| Formula | Case | Theory | Remark | Result |
|---|---|---|---|---|
| a Si dangling bond (backed by two Si and one Ge) near the interface of HfO2/SiO2 on Si0.5Ge0.5(001) strained to Si | 0.6 Å into the Si0.5Ge0.5 from interface 4, the lower (001) face of Si0.5Ge0.5 against SiO2, total charge 0, reaction: Si• + H2 → Si-H + H | LC-ωPBE | one path at one site in one model; the released atom ends up bonded, not free; the same calculation in HSE06 missed its lab check | energy of the reaction-path starting point relative to the neutral dangling bond and H$_2$ at infinite separation 0.30 eV; asymptotic reaction energy (separated reactants to separated products) 1.07 eV |
| aqueous equilibrium [PbCl3]⁻ + Cl⁻ + H2O ⇌ [PbCl4(H2O)]²⁻ | - | LC-ωPBE-D3(BJ)/SMD//B3LYP-D4 with no outer waters | the same calculation in ωB97M-V/SMD missed its lab check; the method's mean absolute error on like measurements is 8.8 log units | log K for binding at 25 °C -5.7 |
| 3C-SiC | substitutional Fe impurity at the Si site (FeSi), minimum-energy configuration at every charge state | r2SCAN meta-GGA | not checked against measurements | algebraically smallest eigenvalue of P$_{ij}$, the elastic dipole tensor, in the 0 charge state (positive if the crystal expands) -1.1 eV; second-largest principal component of the elastic dipole tensor for charge state 0 (positive if the defect expands the lattice) 6.2 eV; maximum eigenvalue of the elastic dipole tensor P$_{ij}$ for q = 0 (positive = expansive) 6.2 eV |
| native copper oxide, modeled as Cu$_2$O(100) with 5.6 bridging OH groups per nm², versus SiOCH, modeled as methylated amorphous SiO$_2$ with 2.8 Si-CH$_3$ and 1.4 OH groups per nm² | initial uptake of bis(ethylcyclopentadienyl)ruthenium with no inhibitor, at 10 Pa precursor | transition-state theory on optB88-vdW//r2SCAN+rVV10 (no better than guessing on published processes) | r2SCAN+rVV10 missed its lab check on sticking probabilities; first steps on ideal surfaces, not a film's selectivity; one patch of a glass that a learned potential made; the limits are for a further step that takes 1 s or no time; the slab may have a lower form; this approach missed its lab check on selectivity; uptake on SiOCH may be too high; uptake on oxidised Cu may be too high | lower limit of log10 of the uptake rate on oxidized Cu over that on SiOCH at 150 °C 4.8; upper bound on log10(r$_{ox}$-Cu/r_SiOCH) at 150 °C 8.5 |
| the reaction CH3CH2OH* + Cl* → CH3CH2O* + HCl* on Ir(111) | - | rev-vdW-DF2 | - | stretched O-H bond length in the TS geometry (bond breaking) 2.39 Å; H–Cl distance in the transition state, forming bond 1.31 Å; magnitude of the imaginary frequency at the transition state in the rigid-slab approximation 219 cm⁻¹; Bader charge on the adsorbate in the transition state (net) -0.39 e; ZPVE correction to the forward barrier height -0.16 eV |
| Ru(0001) (clean surface) | TiCl4 adsorbed on a full inhibitor layer of acetic acid (bound by AcOH → C2H3O2* + ½ H2; 7.6 per nm²), A = 1.57 nm², P = 10 Pa | transition-state theory on r2SCAN+rVV10 | not checked against measurements; the adsorbed precursor is ionized, so this holds only at about one per cell; with estimated vibrations | log10 θ$_{eq}$ of the intact molecule at 250 °C, neglecting reactions -6.2 |
| tetragonal (P42/nmc) ZrO2 with Ca on 6.25% of the cation sites and compensating vacancies on 3.12% of the O sites | stress-free, one quasi-random Zr30Ca2O62 cell | DFT (PBEsol) | not checked against measurements | minimum pseudocubic lattice parameter 5.098 Å; median of the three pseudocubic lattice parameters 5.102 Å; max(a$_{pc}$, b$_{pc}$, c$_{pc}$) 5.150 Å |
| non-crystalline In–Ga–Zn oxide with [In]:[Ga]:[Zn] = 4:2:3 | O atom (bonded to 1 In, 1 Ga and 2 Zn; 2.50 Å from the defect) at interstitial H (charge -1; as a hydroxyl; nearest metals In at 2.3 Å, Zn at 2.5 Å, In at 2.6 Å, Zn at 2.8 Å and In at 2.9 Å) | r2SCAN meta-GGA | not checked against measurements; a learned potential made the glass; metals trap two of the electrons, and in HSE06 such forms are almost never as stable as charge +1; includes a lasting rearrangement of the glass; without the cell's charged background, about 0.2 eV higher per unit of positive charge; with the core hole its sign may differ | initial-state oxygen 1s core-electron binding energy minus its mean value in the film without defects 0.76 eV; O 1s binding energy shift without final-state effects, relative to the same atom in the absence of the defect 0.28 eV |
| BPSG with an atomic ratio B:P:Si = 3:2:14 (modeled as Si$_{28}$B$_6$P$_4$O$_{75}$) | reaction B-O + HF → B-F + H-O of one molecule with one B-O bond, one representative bond, r = 1.35 Å, attacked atom B (neighbors O ×3), leaving atom O (neighbors B ×1, Si ×1, bond angle 142°) | r2SCAN on r2SCAN+rVV10 geometries | not checked against measurements; the glass is a bond-switching model | pre-reactive complex energy relative to the separated reactants (free molecule and empty glass) -0.33 eV |
| NEt3 adsorbed on bare monoclinic WO3(001) | molecularly adsorbed at 0.92 per nm² | RPBE-D3//r2SCAN+rVV10 | - | adsorption energy E$_{ads}$ (negative = exothermic) -0.89 eV |
| alpha-quartz SiO$_2$ | substitutional F impurity at the O site (FO), minimum-energy configuration at every charge state | r2SCAN meta-GGA | not checked against measurements | lowest principal value of the elastic dipole tensor for q = -1, E$_F$ = E$_{VBM}$ (positive = expansive) -3.4 eV; P$_2$ (principal elastic dipole components ordered P$_1$ ≤ P$_2$ ≤ P$_3$, positive = expansive), q = -1, E$_F$ = E$_{VBM}$ -0.5 eV; maximum eigenvalue of the elastic dipole tensor P$_{ij}$ for q = -1 and E$_F$ = E$_{VBM}$ (positive = expansive) 4.0 eV |
| the gas-phase dissociative electron attachment e⁻ + FeCpEt(CO) → FeEt(CO) + Cp⁻ | - | PBE0-D3(BJ)//ωB97X-D3(BJ) | not checked against measurements; a ground state's spin is unsure | minimum energy thermochemically required for the reaction at 0 K 1.15 eV |